We ran r²SCAN on the CdGePAs(010) surface in Cc (16.5 Å thick layer) and found that its ionization potential is 5.35 eV.